{"formula": "aqueous-phase [Y(OH)(H2O)7]2+", "case": "dodecahedral, S = 0", "xc": "ωB97M-V/SMD//B3LYP-D4 with no outer waters", "WBI of the Y–O(hydroxide) bond": 0.69, "Y–Ow Wiberg bond index (min)": 0.27, "max Wiberg BO for Y–aqua bonds": 0.30}